DFT results

formula & symmetry & case & measured & theory & remark & E$_{vac}$ − E$_{CBM}$ [eV] \\
\hline
rhombohedral BN & - & nanosheet, 3 ML & BN (cubic, F-43m): electron affinity = -0.3 eV & rev-vdW-DF2 & doubtful & 1.82 \\
Sn$_{2}$NBr & - & nanosheet & - & PBE & - & 4.74 \\
ordered In$_{0.5}$Ga$_{0.5}$Se & R3m & nanosheet, 1 layer thick & - & r²SCAN+D3(BJ) & doubtful & 4.33 \\
GeSi5 & Imm2 & (100) surface, 3.9 Å film, hydrogen-capped & - & HSE06@PBE & - & 2.65 \\
BiI3-type VBr$_{3}$ & - & nanosheet, 2 ML & - & HSE06 & - & 5.03 \\
CuPt-ordered Ga2PAs & R3m & (11-20) surface, 8.0 Å film & - & HSE06@PBE & - & 3.71 \\
CaCl$_{2}$ & R-3m & nanosheet, 2 ML & - & LDA & - & 2.73 \\
(001) α-cristobalite SiO$_{2}$ surface & P4$_{1}$2$_{1}$2 & thickness t = 8.6 Å & SiO2 (phase not stated): electron affinity = 0.9 eV & PBE & - & 4.08 \\